Calculated properties

Calculations on Na3LiS4(11-20) surface (space group P-6m2, no. 187) (4.3 Å film) with LDA yield a CBM depth below vacuum of 2.34 eV.

Calculations on a sheet of Sc2Ge2S5 (space group P-3m1, no. 164) (2 layers) with HSE06 yield a CBM depth below vacuum of 4.80 eV.

Calculations on a sheet of alpha-SnO (space group P4/nmm, no. 129) (2 layers) with PBE+D3 yield a CBM depth below vacuum of 3.50 eV. Experimentally, SnO (P4/nmm) has an electron affinity of 3.8 eV (printed film about 4 nm thick, UPS).

Calculations on a (100) film of ZrO2 (about 9 Å thick, with Hf for the outermost Zr) with HSE06 yield a CBM depth below vacuum of 1.64 eV.

With HSE06@PBE, we obtain for a sheet of MoSSe (space group P-3m1, no. 164) (2 layers) a CBM depth below vacuum of 3.30 eV.

Calculations on a sheet of CdZnCl4 (space group C2/m, no. 12) (1 layer) with PBEsol+D3(BJ) yield a CBM depth below vacuum of 3.27 eV.

With LDA, we obtain for a sheet of InGa3Se4 (space group Cm, no. 8) (1 layer) (remark: doubtful) a CBM depth below vacuum of 4.11 eV.

Calculations on chalcopyrite-type NaPN2(110) surface (10.5 Å film) with LDA yield a CBM depth below vacuum of 2.61 eV.

With HSE06@PBE, we obtain for a sheet of Sb2SeTe2 (space group R3m, no. 160) (3 layers) (remark: doubtful) a CBM depth below vacuum of 3.95 eV.

Calculations on a sheet of InTe (space group R3m, no. 160) (2 layers) with LDA (remark: doubtful) yield a CBM depth below vacuum of 4.43 eV.

With HSE06, we obtain for the (0001) surface of beta-Sn3N4 (space group P63/m) (8.7 Å film) a CBM depth below vacuum of 5.54 eV.

With PBEsol, we obtain for ilmenite CdSnO3(11-20) surface (space group R-3, no. 148) (5.5 Å film) a CBM depth below vacuum of 5.35 eV.

With PBEsol, we obtain for In3NP2(11-20) surface (space group P3m1, no. 156) (3.9 Å film) a CBM depth below vacuum of 3.85 eV.

Calculations on a sheet of Pt3Se2S4 with r2SCAN yield a CBM depth below vacuum of 4.55 eV.

With HSE06@PBE, we obtain for the (001) surface of rutile MgF2 (space group P42/mnm) (7.5 Å film) a CBM depth below vacuum of 1.45 eV.

Calculations on baddeleyite-type HfO2(010) surface (7.7 Å film) with PBEsol yield a CBM depth below vacuum of 1.81 eV. Experiment gives HfO2 (phase not stated) an electron affinity of 2.7 eV.

Calculations on the (100) surface of Zr4CAs4 (space group I4/mmm) (4.6 Å film) with PBEsol yield a CBM depth below vacuum of 3.79 eV.

Calculations on orthorhombic LaInO3(100) surface (space group Pnma, no. 62) (8.9 Å film) with PBEsol yield a CBM depth below vacuum of 3.56 eV.

Calculations on Pb3S2Se(100) surface (space group C2/m, no. 12) (19.3 Å film) with HSE06 yield a CBM depth below vacuum of 3.85 eV.

With PBE+D3(BJ), we obtain for a sheet of BiSbSe3 a CBM depth below vacuum of 4.84 eV.

With rev-vdW-DF2, we obtain for InN(10-10) surface (6.2 Å film) a CBM depth below vacuum of 4.86 eV. Experimentally, InN (P63mc) has an electron affinity of 5.8 eV (approximate value).

With PBE, we obtain for YAlO3(11-20) surface (space group R-3c, no. 167) (8.0 Å film) a CBM depth below vacuum of 2.48 eV.

Calculations on the (100) surface of Si5CGe4 (space group Imm2) (3.7 Å film) with PBE yield a CBM depth below vacuum of 4.21 eV.

Calculations on LaYSc2O6(010) surface (space group Cm, no. 8) (6.9 Å film) with HSE06 yield a CBM depth below vacuum of 1.50 eV.